Simulation summary

With PBEsol, on the structure from r²SCAN+rVV10, of the electrons alone, at long wavelengths, we obtain for KGe$_5$As$_5$P$_2$ [Pmc2$_1$, #26] a n$_{PBEsol}$ of 2.969 and a Δn (PBEsol) of 1.240.